Simulation summary

Calculations on hexagonal CrSi₂ (+1.2% uniaxial strain along [0001]) with r2SCAN meta-GGA yield an electron band mass of 0.88 m0. As measured, unstrained CrSi2 (C40, P6222) has an electron mass of 20.2 m_e (density-of-states).
With rVV10, we obtain for Ge₂Te₅V₂ (P3̄m1) (+3% shear strain between [1-100] and [11-20]) an average nearest-neighbour interatomic distance of 2.852 Å, a shortest V–neighbor distance in the first coordination shell of 2.737 Å and a maximum distance from V to its first-shell neighbors of 2.968 Å.